First-principles data

Formula	Space group	Method	Remark	Crystallographic density Dx [g/cm^3]
PtRh3Sc4	R-3m, #166	DFT (r2SCAN)	elastically unstable	8.43
C4H16B10	C2/c	r2SCAN+rVV10	-	1.14